Calculations on the (10-10) surface of CaPt2 in P63/mmc (4.6 Å film) with hybrid DFT (HSE06) yield a calculated band gap of 0.00 eV.